WC gives TaV4 (No. 166) a density of electronic states g(E) within roughly 0.2 eV on either side of the Fermi level of 1.684 states/eV per atom. v2-sregTM gives LiCdSBr (P3m1) a m_e* of 0.23 m_0. r2SCAN+SOC gives Mo6Ta4TiZr (No. 12) a volume of 16.8 A^3/atom. hybrid DFT (HSE06) predicts that Cr2Nb (No. 141) has a density of electronic states g(E) within roughly 0.4 eV on either side of the Fermi level of 0.675 states/eV per atom and a Γ-point frequency of the computational cell's topmost phonon branch of 414.1 cm-1. MACE-MPA-0 (machine-learned potential) predicts that PtMn2Mo (No. 12) has a volume of 14.1 A^3/atom. B3LYP gives Al2BP2As (No. 156) (-0.5% biaxial strain in the (0001) plane) a theoretical E_g of 2.47 eV. hybrid DFT (HSE06) gives AuInAg2 (P4mm) (on the lattice of AuInSn2) (remark: doubtful) a ⟨v_F⟩ of 10.01 10⁵ m/s. hybrid DFT (HSE06) predicts that TaHfNbC3 (No. 44) (on the lattice of VHfTaC3) has a density of electronic states g(E) within roughly 0.2 eV on either side of the Fermi level of 0.226 states/eV per atom.